1. cubic Ni (Fm-3m), in shear on (111) along [-1-12], other stresses relaxed: GGA-PBEsol strain energy at 1.4% shear strain 0.6 meV/atom, strain energy at 3.5% shear strain 3.5 meV/atom, strain energy at 7% shear strain 14.7 meV/atom, strain energy at 10.5% shear strain 33.7 meV/atom, strain energy at 14% shear strain 60.1 meV/atom
2. Mo (Im-3m), ordered alloy with zinc at a site fraction x = 1/16 on the molybdenum sublattice, neutral Mo15Zn cell of symmetry Pm-3m, in tension along [100], other stresses relaxed: r²SCAN E_strain at tensile strain ε = 15% 242.1 meV/atom
3. cubic ZrN (Fm-3m), in hydrostatic tension: r²SCAN stored elastic energy at 0.8% mean normal strain 5.5 meV/atom, stored elastic energy at 2% mean normal strain 33.1 meV/atom, stored elastic energy at 4% mean normal strain 124.7 meV/atom, stored elastic energy at 6% mean normal strain 263.6 meV/atom
4. tetragonal SiO2 (P4_12_12), α-cristobalite structure, in tension along [100], other stresses relaxed: r²SCAN E_strain at tensile strain ε = 8.8% 19.0 meV/atom, E_strain at tensile strain ε = 9.1% 20.6 meV/atom, E_strain at tensile strain ε = 9.4% 22.5 meV/atom, E_strain at tensile strain ε = 10% 26.6 meV/atom, E_strain at tensile strain ε = 12.5% 48.3 meV/atom, E_strain at tensile strain ε = 15% 78.4 meV/atom
5. tetragonal BaTiO3 (P4mm), tetragonal perovskite structure, in tension along [101], other stresses relaxed: r²SCAN (remark: in r2SCAN the structure is unstable, or nearly so, even before it's strained) E_strain at tensile strain ε = 1% -1.4 meV/atom, E_strain at tensile strain ε = 1.38% -1.1 meV/atom, E_strain at tensile strain ε = 1.75% -0.6 meV/atom, E_strain at tensile strain ε = 2.5% 0.8 meV/atom, E_strain at tensile strain ε = 5% 9.2 meV/atom, E_strain at tensile strain ε = 7.5% 21.7 meV/atom
6. TiSi2 (Cmcm), C49 structure, axes a < c < b, in tension along [001], other stresses relaxed: r²SCAN (remark: past the first instability in r2SCAN) E_strain at tensile strain ε = 15% 208.0 meV/atom, E_strain at tensile strain ε = 17.5% 264.0 meV/atom, E_strain at tensile strain ε = 20% 322.0 meV/atom, E_strain at tensile strain ε = 22.5% 380.2 meV/atom
7. hexagonal TiB2 (P6/mmm), AlB2-type structure, in tension along [0001], other stresses relaxed: r²SCAN E_strain at tensile strain ε = 1% 1.2 meV/atom, E_strain at tensile strain ε = 2.5% 7.1 meV/atom, E_strain at tensile strain ε = 5% 27.4 meV/atom, E_strain at tensile strain ε = 7.5% 59.5 meV/atom, E_strain at tensile strain ε = 10% 101.8 meV/atom, E_strain at tensile strain ε = 12.5% 153.1 meV/atom
8. rhombohedral LiTaO3 (R3c), LiNbO3-type structure, in biaxial tension in (0001), equal strains in the plane, free along its normal: r²SCAN (remark: the structure may change to another form before the highest stress; past the first instability in r2SCAN) stored elastic energy when biaxially strained by 12.8% 167.7 meV/atom, stored elastic energy when biaxially strained by 13% 173.1 meV/atom, stored elastic energy when biaxially strained by 13.2% 178.9 meV/atom, stored elastic energy when biaxially strained by 13.5% 184.7 meV/atom, stored elastic energy when biaxially strained by 13.8% 190.9 meV/atom, stored elastic energy when biaxially strained by 14% 197.0 meV/atom
9. BAs (F-43m), in compression along [111], other stresses relaxed: r²SCAN deformation energy (23.1% compressive strain) 1012.2 meV/atom, deformation energy (23.6% compressive strain) 1057.9 meV/atom, deformation energy (24% compressive strain) 1094.7 meV/atom, deformation energy (24.5% compressive strain) 1139.4 meV/atom, deformation energy (25% compressive strain) 1183.5 meV/atom, deformation energy (26% compressive strain) 1266.0 meV/atom
10. LiNbO3 (R3c), LiNbO3-type structure, in biaxial tension in (11-20), equal strains in the plane, free along its normal: r²SCAN stored elastic energy when biaxially strained by 0.8% 0.9 meV/atom, stored elastic energy when biaxially strained by 2% 6.0 meV/atom, stored elastic energy when biaxially strained by 4% 23.2 meV/atom, stored elastic energy when biaxially strained by 6% 49.3 meV/atom
11. hexagonal ZnO (P6_3mc), wurtzite structure, in compression along [10-10], other stresses relaxed: r²SCAN deformation energy (12% compressive strain) 56.1 meV/atom, deformation energy (14% compressive strain) 73.8 meV/atom, deformation energy (16% compressive strain) 92.0 meV/atom, deformation energy (18% compressive strain) 109.1 meV/atom
12. TiN (Fm-3m), ordered alloy with Nb on 1 of 8 Ti sites, neutral Ti7NbN8 cell of symmetry Fm-3m, in tension along [100], other stresses relaxed: r²SCAN E_strain at tensile strain ε = 13.6% 186.5 meV/atom, E_strain at tensile strain ε = 15% 214.9 meV/atom, E_strain at tensile strain ε = 17.5% 262.7 meV/atom
13. TaAl3 (I4/mmm), D022 structure, in shear on (110) along [1-10], other stresses relaxed: r²SCAN strain energy at 1.4% shear strain 0.8 meV/atom, strain energy at 3.5% shear strain 5.0 meV/atom, strain energy at 7% shear strain 20.0 meV/atom, strain energy at 10.5% shear strain 44.4 meV/atom, strain energy at 14% shear strain 76.7 meV/atom
14. cubic RhAl (Pm-3m), in tension along [100], other stresses relaxed: r²SCAN (remark: past the first instability in r2SCAN) E_strain at tensile strain ε = 57.5% 1114.2 meV/atom, E_strain at tensile strain ε = 60% 1186.3 meV/atom, E_strain at tensile strain ε = 62.5% 1257.2 meV/atom
15. VN (Fm-3m), in tension along [111], other stresses relaxed: r²SCAN (remark: in r2SCAN the structure is unstable, or nearly so, even before it's strained) E_strain at tensile strain ε = 30% 655.3 meV/atom, E_strain at tensile strain ε = 32.5% 760.4 meV/atom, E_strain at tensile strain ε = 35% 871.3 meV/atom, E_strain at tensile strain ε = 37.5% 987.5 meV/atom, E_strain at tensile strain ε = 40% 1108.4 meV/atom, E_strain at tensile strain ε = 42.5% 1232.8 meV/atom
16. cubic NaCl (Fm-3m), in shear on (111) along [11-2], other stresses relaxed: r²SCAN strain energy at 21% shear strain 56.9 meV/atom, strain energy at 24.5% shear strain 75.7 meV/atom
17. cubic CdSe (F-43m), in tension along [100], other stresses relaxed: r²SCAN (remark: past the first instability in r2SCAN) E_strain at tensile strain ε = 27.5% 230.2 meV/atom, E_strain at tensile strain ε = 30% 277.3 meV/atom, E_strain at tensile strain ε = 32.5% 328.4 meV/atom, E_strain at tensile strain ε = 35% 383.3 meV/atom, E_strain at tensile strain ε = 37.5% 441.4 meV/atom, E_strain at tensile strain ε = 40% 502.2 meV/atom
18. hexagonal InP (P6_3mc), wurtzite structure, in tension along [2-1-10], other stresses relaxed: r²SCAN E_strain at tensile strain ε = 1% 0.7 meV/atom, E_strain at tensile strain ε = 2.5% 4.5 meV/atom, E_strain at tensile strain ε = 5% 17.1 meV/atom, E_strain at tensile strain ε = 7.5% 36.7 meV/atom, E_strain at tensile strain ε = 10% 62.0 meV/atom, E_strain at tensile strain ε = 12.5% 91.9 meV/atom
19. HfN (Fm-3m), in shear on (111) along [11-2], other stresses relaxed: r²SCAN strain energy at 21% shear strain 277.7 meV/atom, strain energy at 24.5% shear strain 364.3 meV/atom
20. hexagonal IrAl3 (P6_3/mmc), Na3As-type structure, in tension along [2-1-10], other stresses relaxed: r²SCAN E_strain at tensile strain ε = 1% 0.6 meV/atom, E_strain at tensile strain ε = 2.5% 3.9 meV/atom
21. W (Im-3m), ordered alloy with manganese at a site fraction x = 1/16 on the tungsten sublattice, neutral W15Mn cell of symmetry Pm-3m, in tension along [100], other stresses relaxed: r²SCAN E_strain at tensile strain ε = 15% 275.9 meV/atom, E_strain at tensile strain ε = 17.5% 340.7 meV/atom, E_strain at tensile strain ε = 20% 400.3 meV/atom
22. hexagonal Os (P6_3/mmc), in tension along [2-1-10], other stresses relaxed: r²SCAN E_strain at tensile strain ε = 13.8% 329.5 meV/atom, E_strain at tensile strain ε = 15% 369.0 meV/atom
23. tetragonal SnO2 (P4_2/mnm), rutile-type structure, in shear on (110) along [001], other stresses relaxed: r²SCAN strain energy at 1.4% shear strain 0.7 meV/atom, strain energy at 3.5% shear strain 4.6 meV/atom, strain energy at 7% shear strain 18.3 meV/atom, strain energy at 10.5% shear strain 40.9 meV/atom, strain energy at 14% shear strain 72.2 meV/atom, strain energy at 17.5% shear strain 111.4 meV/atom
24. tetragonal Sn (I4_1/amd), white-tin-type structure, in tension along [110], other stresses relaxed: r²SCAN E_strain at tensile strain ε = 1% 0.7 meV/atom, E_strain at tensile strain ε = 2.5% 3.9 meV/atom, E_strain at tensile strain ε = 5% 14.7 meV/atom, E_strain at tensile strain ε = 7.5% 30.7 meV/atom, E_strain at tensile strain ε = 10% 50.2 meV/atom, E_strain at tensile strain ε = 12.5% 71.5 meV/atom